Computed values

Within r2SCAN, Lu2Sn2O7 (Fd-3m) is found to have a distance to the next valence band of 0.00 eV. Within r2SCAN+rVV10, C21H16O3 (P2_1, monoclinic) is found to have a distance to the next valence band of 0.00 eV. Within r2SCAN, Ca2GeP2 (P2_1/c, monoclinic) is found to have a distance to the next valence band of 0.00 eV. InMo2O7F (P2/c, monoclinic) was studied in r2SCAN, where its distance to the next valence band equals 0.00 eV. AcBiOS2 (P4/nmm, tetragonal) was studied in r2SCAN, where its distance to the next valence band equals 0.00 eV. Within r2SCAN, Cu2HgSiSeS3 (Cm) is found to have a distance to the next valence band of 0.00 eV. Within r2SCAN+rVV10, K2GaI3 (Immm, orthorhombic) is found to have a distance to the next valence band of 1.03 eV. Within r2SCAN, LiY3GeS7 (P6_3, hexagonal) is found to have a distance to the next valence band of 0.00 eV. Within r2SCAN+rVV10, BaAgAuSe2 (Cmme) is found to have a distance to the next valence band of 1.07 eV. Within r2SCAN, Ruddlesden–Popper Li2SrNb2O7 (Cmcm, orthorhombic) is found to have a distance to the next valence band of 0.00 eV. Within r2SCAN, lithium metaantimonate (LiSbO3) (Pnna, orthorhombic) is found to have a distance to the next valence band of 0.14 eV. Within r2SCAN+rVV10, MgCdTe2 (Pmc2_1, orthorhombic) is found to have a distance to the next valence band of 0.00 eV. Within r2SCAN+rVV10, CsThTe2Br (P2_1/m, monoclinic) is found to have a distance to the next valence band of 0.19 eV. Within r2SCAN+rVV10, tellurium disulfide (TeS2) (R-3m, rhombohedral) is found to have a distance to the next valence band of 1.05 eV. Within r2SCAN+rVV10, C16H12N2O (P-1, triclinic) is found to have a distance to the next valence band of 0.01 eV. Within r2SCAN+rVV10, dipotassium selenide (K2Se) (Pnma, orthorhombic) is found to have a distance to the next valence band of 0.00 eV. BaZr4(AsO4)6 (R-3, rhombohedral) was studied in r2SCAN, where its distance to the next valence band equals 0.00 eV. Within r2SCAN, LiSc(CN2)2 (Pbcn, orthorhombic) is found to have a distance to the next valence band of 0.00 eV. Within r2SCAN, NaErO2 (C2/c, monoclinic) is found to have a distance to the next valence band of 0.00 eV. Within r2SCAN, Ba(IO3)2·H2O (C2/c, monoclinic) is found to have a distance to the next valence band of 0.00 eV. Within r2SCAN, BaAg2SiSeS3 (P1, triclinic) is found to have a distance to the next valence band of 1.38 eV. Ba2BeO3 (Cmce) was studied in r2SCAN, where its distance to the next valence band equals 0.00 eV. CaHf(PO4)2 (P-3m1, trigonal) was studied in r2SCAN, where its distance to the next valence band equals 0.00 eV. zircon-type lutetium vanadate (I4_1/amd, tetragonal) was studied in r2SCAN, where its distance to the next valence band equals 0.03 eV. Within r2SCAN, Ba3GeO5 (I4/mcm, tetragonal) is found to have a distance to the next valence band of 0.00 eV. Ag8SF6 (R-3, rhombohedral) was studied in r2SCAN, where its distance to the next valence band equals 0.31 eV. Within r2SCAN+rVV10, In2ThBr6 (C2/c) is found to have a distance to the next valence band of 0.01 eV. RbK4H5 (C2/m, monoclinic) was studied in r2SCAN, where its distance to the next valence band equals 0.02 eV. Within r2SCAN+rVV10, C10H13ClN2O4 (P2_1, monoclinic) is found to have a distance to the next valence band of 0.00 eV. Within r2SCAN, KBe2B2O4(BO3) (Pmn2_1, orthorhombic) is found to have a distance to the next valence band of 0.00 eV. Tb4Si2O7S3 (I4_1/amd, tetragonal) was studied in r2SCAN, where its distance to the next valence band equals 0.00 eV. Within r2SCAN+rVV10, SrCa2PbCl8 (P2/m, monoclinic) is found to have a distance to the next valence band of 0.72 eV.